| crystal | symmetry | functional | remark | formation energy [eV/atom] |
|---|---|---|---|---|
| ordered LaAs₀.₁₂₅P₀.₃₇₅Sb₀.₅ | I4/mmm | MACE-MPA-0 (machine-learned potential) | - | -1.4 |
| CeIrGe3 | I4mm | MS1 | doubtful: it includes the strain energy of another functional's geometry | -0.7 |
| C3 Si2 | Imma | r2SCAN | - | 0.5 |
| Bi2 F12 Pd1 | P1̄ | MS-PBEl | doubtful: it includes the strain energy of another functional's geometry | -1.5 |